formula; symmetry; case; theory; atomic volume [A^3/atom]
TiGeO4; P-4m2; at 8 gigapascals; SevenNet-0 (machine-learned potential); 10